Within r2SCAN meta-GGA, InHF2 (P63/mmc) (remark: doubtful: two programs disagree under PBEsol) is found to have a ν$_{VRH}$ of 0.469, a transverse sound velocity v$_{t}$ of the polycrystalline aggregate of 0.650 km/s and a Θ$_{D}$ (elastic) of 83.25 K. Within r2SCAN meta-GGA, cubic Cs$_{2}$LiBiCl$_{6}$ (Fm$\bar{3}$m) is found to have a ν$_{VRH}$ of 0.276, a polycrystalline longitudinal sound velocity of 3.186 km/s, a transverse sound velocity v$_{t}$ of the polycrystalline aggregate of 1.771 km/s and a Θ$_{D}$ (elastic) of 189.4 K. zinc-blende magnesium selenide (F$\bar{4}$3m) was studied in DFT (PBEsol), where its ν$_{VRH}$ equals 0.358, its polycrystalline longitudinal sound velocity equals 4.558 km/s, its transverse sound velocity v$_{t}$ of the polycrystalline aggregate equals 2.144 km/s and its Θ$_{D}$ (elastic) equals 242.0 K. LiH (Fm-3m) was studied in r2SCAN meta-GGA, where its ν$_{VRH}$ equals 0.069, its polycrystalline longitudinal sound velocity equals 10.70 km/s, its transverse sound velocity v$_{t}$ of the polycrystalline aggregate equals 7.282 km/s and its Θ$_{D}$ (elastic) equals 1173 K. As measured, it has a Poisson's ratio of 0.089 (polycrystal, 298 K, 7Li isotope, Voigt average of single-crystal constants, ultrasound), a longitudinal speed of sound of 10.15 km/s (polycrystal, 298 K, 7Li isotope, Voigt average of single-crystal constants, ultrasound), a transverse speed of sound of 7.18 km/s (polycrystal, 298 K, 6Li isotope, ultrasound) and a Debye temperature of 1190 K (calorimetric, 7LiH, low-temperature value). half-Heusler TbNiBi was studied in DFT (PBEsol), where its ν$_{VRH}$ equals 0.254, its polycrystalline longitudinal sound velocity equals 3.780 km/s, its transverse sound velocity v$_{t}$ of the polycrystalline aggregate equals 2.170 km/s, its Θ$_{D}$ (elastic) equals 256.9 K, its N(E) within ~0.2 eV of E$_{F}$ equals 2.772 states/eV per atom and its average v$_{F}$ equals 0.301 10⁵ m/s. orthorhombic TiWMoCo (Imm2) (in the unit cell of TiNbMoCo) was studied in DFT (PBEsol), where its ν$_{VRH}$ equals 0.343, its polycrystalline longitudinal sound velocity equals 5.041 km/s, its transverse sound velocity v$_{t}$ of the polycrystalline aggregate equals 2.464 km/s and its Θ$_{D}$ (elastic) equals 336.7 K. Within HSE06 hybrid DFT, cubic V$_{2}$WFe (Fm$\bar{3}$m) is found to have a ν$_{VRH}$ of 0.285, a polycrystalline longitudinal sound velocity of 6.183 km/s, a transverse sound velocity v$_{t}$ of the polycrystalline aggregate of 3.391 km/s and a Θ$_{D}$ (elastic) of 479.9 K. cubic LaAu$_{5}$ (F$\bar{4}$3m) was studied in DFT (PBEsol), where its ν$_{VRH}$ equals 0.394, its polycrystalline longitudinal sound velocity equals 3.330 km/s, its transverse sound velocity v$_{t}$ of the polycrystalline aggregate equals 1.391 km/s and its Θ$_{D}$ (elastic) equals 173.4 K. Within DFT (PBEsol), tetragonal ZrMnPt$_{2}$ (P4/mmm) is found to have a ν$_{VRH}$ of 0.295, a polycrystalline longitudinal sound velocity of 4.872 km/s, a transverse sound velocity v$_{t}$ of the polycrystalline aggregate of 2.627 km/s and a Θ$_{D}$ (elastic) of 350.3 K. Within N12, cubic W$_{3}$Pb (Pm$\bar{3}$n) is found to have a ν$_{VRH}$ of 0.318, a polycrystalline longitudinal sound velocity of 4.528 km/s, a transverse sound velocity v$_{t}$ of the polycrystalline aggregate of 2.341 km/s and a Θ$_{D}$ (elastic) of 302.6 K. Sc6In2N (Fm-3m) was studied in r2SCAN meta-GGA, where its ν$_{VRH}$ equals 0.237, its polycrystalline longitudinal sound velocity equals 5.654 km/s, its transverse sound velocity v$_{t}$ of the polycrystalline aggregate equals 3.319 km/s and its Θ$_{D}$ (elastic) equals 401.2 K. Within DFT (PBEsol), cubic Ba$_{4}$Ni (Pm$\bar{3}$m) is found to have a ν$_{VRH}$ of 0.230, a polycrystalline longitudinal sound velocity of 2.533 km/s, a transverse sound velocity v$_{t}$ of the polycrystalline aggregate of 1.499 km/s and a Θ$_{D}$ (elastic) of 137.5 K. BaBiS3 (Pm-3m) was studied in DFT (PBEsol), where its ν$_{VRH}$ equals 0.290, its polycrystalline longitudinal sound velocity equals 4.024 km/s, its transverse sound velocity v$_{t}$ of the polycrystalline aggregate equals 2.189 km/s and its Θ$_{D}$ (elastic) equals 240.2 K. Within DFT (PBEsol), Ti2FeGa (F-43m) (on the lattice of Mn2FeGa) is found to have a ν$_{VRH}$ of 0.400, a polycrystalline longitudinal sound velocity of 7.003 km/s, a transverse sound velocity v$_{t}$ of the polycrystalline aggregate of 2.861 km/s and a Θ$_{D}$ (elastic) of 428.3 K. cubic YGa$_{12}$ (Fm$\bar{3}$m) was studied in r2SCAN meta-GGA, where its ν$_{VRH}$ equals 0.316, its polycrystalline longitudinal sound velocity equals 4.192 km/s, its transverse sound velocity v$_{t}$ of the polycrystalline aggregate equals 2.174 km/s and its Θ$_{D}$ (elastic) equals 257.2 K. Within optB88-vdW, cubic Sc$_{4}$Po$_{3}$Te (Pm$\bar{3}$m) is found to have a ν$_{VRH}$ of 0.325, a polycrystalline longitudinal sound velocity of 3.541 km/s, a transverse sound velocity v$_{t}$ of the polycrystalline aggregate of 1.804 km/s and a Θ$_{D}$ (elastic) of 198.9 K. Within DFT (PBEsol), cubic ScRu$_{2}$ (Fd$\bar{3}$m) is found to have a ν$_{VRH}$ of 0.397, a polycrystalline longitudinal sound velocity of 5.596 km/s, a transverse sound velocity v$_{t}$ of the polycrystalline aggregate of 2.317 km/s and a Θ$_{D}$ (elastic) of 310.6 K. cubic BaCa$_{3}$O$_{4}$ (Pm$\bar{3}$m) was studied in r2SCAN meta-GGA, where its ν$_{VRH}$ equals 0.248, its polycrystalline longitudinal sound velocity equals 6.586 km/s, its transverse sound velocity v$_{t}$ of the polycrystalline aggregate equals 3.812 km/s and its Θ$_{D}$ (elastic) equals 498.5 K. Within DFT (PBEsol), Sn4AsP3 (Pm-3m) is found to have a ν$_{VRH}$ of 0.285, a polycrystalline longitudinal sound velocity of 4.693 km/s, a transverse sound velocity v$_{t}$ of the polycrystalline aggregate of 2.573 km/s and a Θ$_{D}$ (elastic) of 306.9 K. Within r2SCAN meta-GGA, cation-ordered rock-salt trilithium niobate is found to have a ν$_{VRH}$ of 0.243, a polycrystalline longitudinal sound velocity of 6.918 km/s, a transverse sound velocity v$_{t}$ of the polycrystalline aggregate of 4.028 km/s and a Θ$_{D}$ (elastic) of 633.8 K. Within SOGGA, cubic Ru$_{3}$GaC (Pm$\bar{3}$m) (in the unit cell of Co$_{3}$GaC) is found to have a ν$_{VRH}$ of 0.323, a polycrystalline longitudinal sound velocity of 9.296 km/s, a transverse sound velocity v$_{t}$ of the polycrystalline aggregate of 4.750 km/s and a Θ$_{D}$ (elastic) of 736.8 K. Gd3Al5O12 (Ia-3d) (on the lattice of Gd3Ga5O12) was studied in DFT (PBEsol), where its ν$_{VRH}$ equals 0.221, its polycrystalline longitudinal sound velocity equals 6.679 km/s, its transverse sound velocity v$_{t}$ of the polycrystalline aggregate equals 3.999 km/s and its Θ$_{D}$ (elastic) equals 579.2 K. Within DFT (PBEsol), Ni2GaS4 (Fd-3m) is found to have a ν$_{VRH}$ of 0.360, a polycrystalline longitudinal sound velocity of 5.685 km/s, a transverse sound velocity v$_{t}$ of the polycrystalline aggregate of 2.659 km/s and a Θ$_{D}$ (elastic) of 353.2 K. cubic MgNbOsAl (F$\bar{4}$3m) was studied in N12, where its ν$_{VRH}$ equals 0.308, its polycrystalline longitudinal sound velocity equals 5.537 km/s, its transverse sound velocity v$_{t}$ of the polycrystalline aggregate equals 2.917 km/s and its Θ$_{D}$ (elastic) equals 391.3 K.